At the PBEsol on HSE06 geometries level, Ni(Zr) in m-ZrO2 (charge +1, spin 1/2, about C1 symmetry, nucleus: Ni with 6 O at 1.84 to 2.05 Å, part of the defect, 1.93 Å from the atom with the most spin) (remark: not checked against measurements; a lower, rearranged state exists) shows a quadrupole coupling eQVzz/h of ⁶¹Ni of -10.5 MHz.
At the HSE06 level, Ni(Sn) in rutile SnO2 (space group P42/mnm) (charge -2, spin 1, about D2h symmetry, nucleus: Ni with 6 O at 2.08 to 2.09 Å, part of the defect and with the most spin) (remark: not checked against measurements) shows a quadrupole coupling eQVzz/h of ⁶¹Ni of -3.95 MHz and a field-gradient asymmetry η of 0.80.